DFT results

According to HSE06 on r²SCAN geometries, an O atom (bonded to 4 In; 3.05 Å from the defect) at an O vacancy holding two H (charge 0; as two H on metals; the missing O was bonded to 3 In; nearest metals In at 1.8 Å, In at 2.3 Å, In at 2.4 Å, In at 3.1 Å and In at 3.3 Å) in a-In-Zn-O (cation ratio In:Zn = 5:1) (remark: such values missed their lab check; a learned potential made the glass; the sign means little, as η is near 1) has a ¹⁷O quadrupolar coupling constant C_Q of 2.47 MHz.
At the RPBE//r²SCAN+rVV10 level, the etch reaction InF3(s) + 2 PEt3(g) → InF3(PEt3)2(g) of bulk InF3 (R-3c) (remark: only r2SCAN+rVV10 has a lab check's verdict) shows an overall reaction energy, normalized per atom removed of 0.02 eV.
At the PBEsol on HSE06 geometries level, a Rh interstitial in Si (charge +1, spin 1, about Td symmetry, nucleus: Si with 4 Si at 2.36 Å, 6.08 Å from the atom with the most spin, mean of 24 alike) (remark: not a gapped ground state in this method; the isotropic part lacks core polarization) shows an isotropic hyperfine constant a(²⁹Si) of -0.57 MHz and a ²⁹Si dipolar hyperfine coupling T (A∥ = a_iso + 2T) of -0.40 MHz.
At the r²SCAN level, vacancy-assisted Sc migration in Mo (Im-3m) (occupying the Mo lattice site, associated with a missing Mo atom) (remark: this method missed its lab check on differences between solutes) shows a Q with thermal equilibrium vacancies of 4.42 eV and a diffusion activation energy at constant vacancy concentration of 1.31 eV.